First-principles data

formula, space group, method, ΔHf [eV per atom]
AuAlS2, R3m, PET-MAD-S 1.6 (machine-learned potential), -0.70